Q: What does r2SCAN give for Sc3MgZn8 (R3m)?
A: The nearest-neighbour Zn–Zn distance is 2.58 angstrom, the distance between the nearest scandium and zinc atoms is 3.02 angstrom and the distance between the nearest magnesium and zinc atoms is 3.03 angstrom.

Task: estimate the r2SCAN result for Pt3Si2 (Cmcm).
Answer: distance between the nearest platinum and silicon atoms 2.45 angstrom

Q: What does r2SCAN give for Tl3CaCd2F9 (P-3m1)?
A: The distance between the nearest cadmium and fluorine atoms is 2.19 angstrom, the distance between the nearest calcium and fluorine atoms is 2.22 angstrom and the distance between the nearest thallium and fluorine atoms is 3.00 angstrom.

Task: estimate the r2SCAN result for Ba2LaRuO6 (R-3).
Answer: distance between the nearest ruthenium and oxygen atoms 1.96 angstrom, distance between the nearest lanthanum and oxygen atoms 2.36 angstrom and distance between the nearest barium and oxygen atoms 2.78 angstrom

Task: estimate the r2SCAN result for Mg₂Ni₂₁B₆ (#225).
Answer: distance between the nearest nickel and boron atoms 2.06 angstrom, nearest-neighbour Ni–Ni distance 2.39 angstrom and distance between the nearest magnesium and nickel atoms 2.44 angstrom

Q: What does r2SCAN+rVV10 give for Rb₃AcSb₂Se₆ (#12)?
A: The distance between the nearest antimony and selenium atoms is 2.92 angstrom, the distance between the nearest actinium and selenium atoms is 3.09 angstrom and the distance between the nearest rubidium and selenium atoms is 3.35 angstrom.

Task: estimate the r2SCAN result for Mg₂Ni₃Zn (#166).
Answer: distance between the nearest nickel and zinc atoms 2.40 angstrom and distance between the nearest magnesium and nickel atoms 2.82 angstrom

Task: estimate the r2SCAN result for SrMg₁₁Rh (#12).
Answer: distance between the nearest magnesium and rhodium atoms 2.79 angstrom, nearest-neighbour Mg–Mg distance 2.87 angstrom and distance between the nearest strontium and magnesium atoms 3.59 angstrom